crystal  space group  functional  vibrational free energy (50 K) [meV/atom]  vibrational free energy (100 K) [meV/atom]  vibrational free energy (200 K) [meV/atom]  vibrational free energy (298 K) [meV/atom]  vibrational free energy (600 K) [meV/atom]  vibrational free energy (1000 K) [meV/atom]
orthorhombic PbReO4Cl  No. 31  r2SCAN  58  52  33  5  -119  -337
triclinic copper metavanadate  No. 2  r2SCAN  75  74  65  49  -33  -197
hawleyite (cadmium sulphide)  -  r2SCAN  31  25  3  -29  -172  -421
orthorhombic SrPd3O6  No. 65  r2SCAN  68  67  58  43  -39  -203
monoclinic ferrous iodide  No. 12  r2SCAN+U+rVV10  17  9  -21  -64  -238  -529
orthorhombic barium tetraborate  No. 31  r2SCAN  117  116  112  104  52  -65
monoclinic lithium yttrium polyphosphate  No. 15  r2SCAN  99  98  91  78  10  -132
CuNb2O6  Pbcn  r2SCAN  69  68  60  45  -38  -203
orthorhombic Sc9Ni5Ge8  No. 71  r2SCAN  34  31  15  -12  -137  -362
hexagonal LaHBr2  No. 194  r2SCAN+rVV10  59  54  34  5  -121  -343
α-MoSi2  I4/mmm  r2SCAN  55  54  46  31  -57  -231
monoclinic SrMn4O8  No. 12  r2SCAN+U  72  71  64  50  -27  -185